Computed values

A surface Ru atom (bonded to H and 9 Ru, and to C of the adsorbate; 0.1 Å above the adsorbate-free surface's top heavy atom) beside reacted MeCHO (split into C2H3O (on Ru) and H (on Ru)) on clean Ru(0001) surface (surface coverage 0.99 nm⁻²) was studied in r2SCAN ΔSCF on r2SCAN+rVV10 geometries (remark: other products may be lower), where its binding energy Eb of the ruthenium 3d5/2 level with respect to the Fermi energy after calibration to one experimental line equals 279.79 eV, its XPS chemical shift of Ru 3d5/2 from the substrate component equals -0.20 eV, its initial-state Ru 3d5/2 chemical shift referenced to the substrate signal equals -0.25 eV and its core-hole screening contribution to the Ru 3d5/2 BE shift relative to the substrate signal equals 0.05 eV.